Computed values

Task: estimate the r2SCAN+D3(BJ) result for GeSiSb2Cl2 (space group Pmm2).
Answer: near-Fermi-level density of states (DOS, window half-width ≈ 0.2 eV) 0.354 states/eV per atom

Q: What does PBEsol give for ordered W0.875Mo0.125 (space group Pm-3)?
A: The near-Fermi-level density of states (DOS, window half-width ≈ 0.2 eV) is 0.326 states/eV per atom.

Q: What does r2SCAN give for NbOS (space group Cmmm) (at 3 GPa)?
A: The near-Fermi-level density of states (DOS, window half-width ≈ 0.2 eV) is 0.469 states/eV per atom.

Q: What does PBEsol give for MnCoSeTe (space group P3m1)?
A: The near-Fermi-level density of states (DOS, window half-width ≈ 0.2 eV) is 0.830 states/eV per atom, the average electron speed at the Fermi level is 3.049 10⁵ m/s, the spin polarisation near the Fermi level is -9.93 % and the largest single-site spin moment (m_max) is 3.332 μB.

Task: estimate the PBE result for MoSnS3Se (space group P3m1) (remark: doubtful).
Answer: near-Fermi-level density of states (DOS, window half-width ≈ 0.2 eV) 0.187 states/eV per atom

Task: estimate the r2SCAN result for Ga2Al2N3As (space group Cm).
Answer: near-Fermi-level density of states (DOS, window half-width ≈ 0.2 eV) 0.046 states/eV per atom

Q: What does PBEsol give for TiW (space group Cmmm) (+1.5% uniaxial strain along [010])?
A: The near-Fermi-level density of states (DOS, window half-width ≈ 0.2 eV) is 1.325 states/eV per atom, the average electron speed at the Fermi level is 4.183 10⁵ m/s, the E(ε) − E(0) is 2.491 meV per atom and the uniaxial stress (+ tensile, − compressive) is 3.312 GPa.

Task: estimate the PBE+D3(BJ) result for Au6GaSb (space group Pmm2).
Answer: near-Fermi-level density of states (DOS, window half-width ≈ 0.2 eV) 0.312 states/eV per atom

Q: What does PBEsol give for CoAgCu2 (space group C2/m) (+3% biaxial strain in the (001) plane)?
A: The near-Fermi-level density of states (DOS, window half-width ≈ 0.2 eV) is 0.984 states/eV per atom, the average electron speed at the Fermi level is 2.612 10⁵ m/s, the spin polarisation near the Fermi level is -67.67 % and the largest single-site spin moment (m_max) is 1.609 μB.

Task: estimate the PBEsol result for CuSn3 (space group C2/m).
Answer: near-Fermi-level density of states (DOS, window half-width ≈ 0.2 eV) 0.425 states/eV per atom

Q: What does r2SCAN give for Zr2Nb2CN3 (space group I4/mmm) (at 10 GPa)?
A: The near-Fermi-level density of states (DOS, window half-width ≈ 0.2 eV) is 0.350 states/eV per atom.

Q: What does PBE give for PdPt3Ge2Si2 (space group Pm) (-1.2% biaxial strain in the (001) plane)?
A: The near-Fermi-level density of states (DOS, window half-width ≈ 0.2 eV) is 0.273 states/eV per atom, the E(ε) − E(0) is 3.262 meV per atom and the direction-averaged in-plane stress σip (positive for tension) is -2.611 GPa.